| Formula | Case | Functional | Remark | q(E_F = E_VBM), Si₀.₇₅Ge₀.₂₅ [e] | Favored charge state under n-type-limit conditions, E_F = E_C of Si₀.₇₅Ge₀.₂₅ [e] |
|---|---|---|---|---|---|
| interstitial H near the interface of SiO2 on Si0.75Ge0.25(110) strained to Si | 5.2 Å into the amorphous SiO2 from interface 2, bonded to 1 O at charge +1, bonded to 1 Si at charge -1 | TASK | one site in one model; shallow levels aren't counted; its depth differs with its charge | 1 | -1 |